Calculated properties

orthorhombic NbMnGa in Imma | r²SCAN | net magnetic moment μ: 0.00 Bohr magnetons per atom
orthorhombic Y2ZrRh2 in Immm | r²SCAN | shortest Zr–Rh bond length: 2.61 angstrom | shortest Y–Rh bond length: 3.01 angstrom
tetragonal Ta2MnRh in P4/mmm | r²SCAN | interband contribution to ε_2 at 0.5 eV: 52 | interband contribution to ε_2 at 0.75 eV: 37 | interband contribution to ε_2 at 1 eV: 37 | interband contribution to ε_2 at 1.25 eV: 29 | interband contribution to ε_2 at 1.5 eV: 25 | interband contribution to ε_2 at 2 eV: 29
rhombohedral NiTi3Sb2(PO4)6 in R3 | r²SCAN+U | ΔE_f: -2.47 eV atom⁻¹
Ba3SbO6 in R-3 | r²SCAN | net magnetic moment μ: 0.10 Bohr magnetons per atom
tetragonal FeNiIrZn in I-4m2 | r²SCAN | Fermi-level density of states g(E_F) in the presence of SOC: 0.38 per eV per atom | cohesive energy per atom with spin-orbit coupling (SOC): 4.47 eV atom⁻¹
tetragonal EuCoSiN in P4/nmm | HSE06 | calculated energy band gap: 0.00 eV
tetragonal Fr2TlZrOF5 in I4mm | r²SCAN | E_hull: 16 meV per atom | density ρ: 6.48 g/cm³ | ΔE_f with SOC: -3.103 eV atom⁻¹
Sr2Rh2Ga in Immm | r²SCAN | ΔE_f: -0.52 eV atom⁻¹
orthorhombic Y2FeSn4 in Amm2 | r²SCAN | average Bader volume of Y: 17.8 Å3 | average Bader volume of Fe: 16.0 Å3 | average Bader volume of Sn: 29.9 Å3
rhombohedral Sr2Zn15Ga2 in R-3m | r²SCAN | unscreened free-carrier plasma energy ħω_p: 4.22 eV | minimum Drude plasma frequency over polarization directions: 4.16 eV | lowest plasmon energy: 12.10 eV | plasmonic quality factor −ε_1/ε_2 at 633 nm: 0.38 | opaque-surface solar absorptance α_sol: 28 % | visible transmittance T_vis at a film thickness of 10 nm: 11 %
Rb4KTl3Br8 in R-3m | r²SCAN+rVV10 | shortest K–Br bond length: 3.30 angstrom | shortest Tl–Br bond length: 3.33 angstrom | shortest Rb–Br bond length: 3.39 angstrom